| crystal | symmetry | case | theory | remark | result |
|---|---|---|---|---|---|
| Nb$_{2}$Pt$_{3}$S$_{8}$Se$_{2}$ | P$\bar{3}$m1, No. 164 | selenium-site bismuth, 1/6 substitution | rVV10 | - | mean density of states in a window of roughly ±0.4 eV centred on E$_{F}$ 0.386 states/eV per atom |
| PtCu$_{3}$ | I4/mmm, No. 139 | - | mBEEF | - | mean density of states in a window of roughly ±0.4 eV centred on E$_{F}$ 0.364 states/eV per atom |
| rutile MnO$_{2}$ | - | neutral oxygen self-interstitial, 24-atom supercell | MS-PBEl | - | mean density of states in a window of roughly ±0.4 eV centred on E$_{F}$ 0.081 states/eV per atom; total spin magnetic moment of the cell 0.000 μ_B; highest spin magnetic moment among all atomic sites 2.607 μ_B |
| CaYRhPd | F$\bar{4}$3m, No. 216 | neutral missing palladium atom, 32-atom supercell | GGA-PBEsol | - | mean density of states in a window of roughly ±0.4 eV centred on E$_{F}$ 0.463 states/eV per atom |
| PdPtSn | P-62m | Ga substituting for Pt, 1 in 9 | r2SCAN meta-GGA | - | mean density of states in a window of roughly ±0.4 eV centred on E$_{F}$ 0.265 states/eV per atom |
| ordered Ba$_{1.5}$Sr$_{1.5}$Mg | C2/m, No. 12 | - | r2SCAN meta-GGA | - | mean density of states in a window of roughly ±0.4 eV centred on E$_{F}$ 1.176 states/eV per atom |
| MgZrPtPd | F$\bar{4}$3m, No. 216 | magnesium-site zinc, 1/8 substitution | r2SCAN+SOC | - | mean density of states in a window of roughly ±0.4 eV centred on E$_{F}$ 0.555 states/eV per atom |
| Ta$_{4}$AlSi | P4/mcc, No. 124 | neutral boron at an interstitial site, 24-atom supercell | r2SCAN-L | - | mean density of states in a window of roughly ±0.4 eV centred on E$_{F}$ 0.548 states/eV per atom |
| triclinic CuWO$_{4}$ | P$\bar{1}$, No. 2 | copper-site ruthenium, 1/4 substitution | GGA-PBEsol | not the ground state | mean density of states in a window of roughly ±0.4 eV centred on E$_{F}$ 0.434 states/eV per atom; spin polarization around the Fermi energy -61.49 %; total spin magnetic moment of the cell 3 μ_B; highest spin magnetic moment among all atomic sites 0.839 μ_B |
| WAl$_{5}$ | P6$_{3}$22, No. 182 | - | HSEsol | - | mean density of states in a window of roughly ±0.4 eV centred on E$_{F}$ 0.136 states/eV per atom |
| Nb$_{3}$Mo$_{4}$ | R$\bar{3}$, No. 148 | - | r2SCAN meta-GGA | - | mean density of states in a window of roughly ±0.4 eV centred on E$_{F}$ 0.595 states/eV per atom |
| Ta2W2S3Se5 | Pm | - | HSE06+D3(BJ) | - | mean density of states in a window of roughly ±0.4 eV centred on E$_{F}$ 0.308 states/eV per atom |
| HfNbV2C4 | R3m | - | DFT-LDA | - | mean density of states in a window of roughly ±0.4 eV centred on E$_{F}$ 0.422 states/eV per atom |
| ScZr$_{5}$Zn$_{4}$ | P4/mmm, No. 123 | - | r2SCAN meta-GGA | - | mean density of states in a window of roughly ±0.4 eV centred on E$_{F}$ 0.737 states/eV per atom |
| Ti$_{2}$Hf$_{2}$MoC$_{5}$ | R$\bar{3}$m, No. 166 | neutral boron at an interstitial site, 40-atom supercell | HISS | - | mean density of states in a window of roughly ±0.4 eV centred on E$_{F}$ 0.183 states/eV per atom |
| NbWMo6 | P4/mmm | Bi substituting for W, 1 in 4 | r2SCAN meta-GGA | - | mean density of states in a window of roughly ±0.4 eV centred on E$_{F}$ 0.510 states/eV per atom |